Crystal  Symmetry  Case  Method  Energy relative to the unstrained cell [meV/atom]  Mean in-plane stress, positive in tension [GPa]
LaSb5O12  R-3m, no. 166  +1.2% (0001) biaxial strain  CHGNet 0.3.0+D3(BJ) (machine-learned potential)  2.234  2.113